Computed values

Crystal	Case	Functional	Remark	Singlet energy relative to the triplet [kJ/mol]
gaseous Ni(acac)I	acac: acetylacetonate	PW6B95-D3(BJ)//ωB97X-D3(BJ)	the singlet is spin-contaminated, so the true gap may be twice this	33.3